the InAl4P4As (010) surface (Imm2) (7.9 Å thick) was studied in DFT-PBEsol, where its surface energy equals 0.87 J/m2.
the CaPtGeSi2 (100) surface (I4mm) (6.4 Å thick) was studied in MACE-MPA-0 (machine-learned potential), where its surface energy equals 0.82 J/m2.
Within DFT (LDA), the Rb2TiCl4Br2 (100) surface (I4/mmm) (3.6 Å thick) (remark: doubtful: it includes the strain energy of another functional's geometry) is found to have a surface energy of 0.18 J/m2.
Within DFT (LDA), the (100) facet of MgSO4 (anhydrous magnesium sulfate) (I-4) (13.1 Å thick) (remark: doubtful: it includes the strain energy of another functional's geometry) is found to have a surface energy of 0.48 J/m2.
Within DFT-HSE06, the MgYCu2 (110) surface (Fm-3m) (9.3 Å thick) (remark: doubtful: it includes the strain energy of another functional's geometry) is found to have a surface energy of 1.06 J/m2.
Within DFT-HSE06, the V2PdAgS4 (11-20) surface (P-3m1) (6.2 Å thick) (remark: doubtful: it includes the strain energy of another functional's geometry) is found to have a surface energy of 1.01 J/m2.
The (010) surface of RbSbF3Br (P-1) (6.8 Å film) was studied in DFT-r2SCAN, where its surface energy equals 0.14 J/m2.
the Cs2PdSb2 (010) surface (Cmcm) (7.5 Å thick) was studied in HISS (remark: doubtful: it includes the strain energy of another functional's geometry), where its surface energy equals 0.15 J/m2.
the V10Mo (001) surface (C2/m) (16.8 Å thick) was studied in DFT-r2SCAN, where its surface energy equals 3.10 J/m2.
The (100) surface of CsNa2TaS4 (I-42m) (10.8 Å film) was studied in DFT-PBEsol, where its surface energy equals 0.25 J/m2.
Within DFT-HSE06, the delta-lithium aluminium oxide (110) surface (5.5 Å thick) is found to have a surface energy of 1.95 J/m2.
Within DFT-HSE06, the (010) surface of Ca2PdCuAl4 (Amm2) (4.2 Å film) (remark: doubtful: it includes the strain energy of another functional's geometry) is found to have a surface energy of 1.14 J/m2.
the Sc8C2O (110) surface (C2/m) (11.2 Å thick) was studied in DFT (LDA) (remark: doubtful: it includes the strain energy of another functional's geometry), where its surface energy equals 1.56 J/m2.
the Nb2CuSi2 (100) surface (Immm) (5.5 Å thick) was studied in WC (remark: doubtful: it includes the strain energy of another functional's geometry), where its surface energy equals 2.78 J/m2.
Within DFT-r2SCAN, the Co5Ga4Al (101) surface (P4/mmm) (8.3 Å thick) (remark: doubtful: the cell isn't fully relaxed) is found to have a surface energy of 2.11 J/m2.
Within optPBE-vdW, the Co2PtCu2 (110) surface (Immm) (6.3 Å thick) (remark: doubtful: it includes the strain energy of another functional's geometry) is found to have a surface energy of 1.62 J/m2.